Simulation summary

low-density amorphous InGaZnO4 (4.75 g/cm³), O atom (of a hydroxyl; neighbours Ga at 1.81 Å (which has 4 O), Zn at 1.98 Å (4 O); H at 0.966 Å; 0.97 Å from the defect) at interstitial H (charge +1; as a hydroxyl; nearest metals Ga at 2.4 Å, Zn at 2.6 Å, Ga at 3.2 Å, In at 3.2 Å and Ga at 3.4 Å) | DFT (r2SCAN) (remark: such values missed their lab check; a learned potential made the glass; includes a lasting rearrangement of the glass; the sign means little, as η is near 1) | C_Q (e²qQ/h) of ¹⁷O 7.47 MHz | quadrupole asymmetry parameter η 0.94